Formula & Space group & Case & Functional & Result \\
\hline
Fe$_{6}$GaCd intermetallic & No. 123 & - & LAK & DOS within ~0.2 eV of E$_{F}$ 0.721 states/eV per atom; spin polarisation in the vicinity of the Fermi level -55.51 %; maximum local spin moment 2.877 μB \\
NiAg$_{5}$In$_{4}$ intermetallic & No. 12 & ε$_{biax}$ = +1.2% in the (001) plane & rMS-RPBEl & DOS within ~0.2 eV of E$_{F}$ 0.438 states/eV per atom \\
Fe3Cu & P4/mmm & on the lattice of Fe3Ir & BEEF-vdW & DOS within ~0.2 eV of E$_{F}$ 0.833 states/eV per atom; average v$_{F}$ 2.583 10⁵ m/s; spin polarisation in the vicinity of the Fermi level -59.08 %; maximum local spin moment 2.690 μB \\
zirconium tantalum telluride (Zr$_{2}$TaTe$_{6}$) & No. 12 & - & HSE06 & DOS within ~0.2 eV of E$_{F}$ 0.334 states/eV per atom \\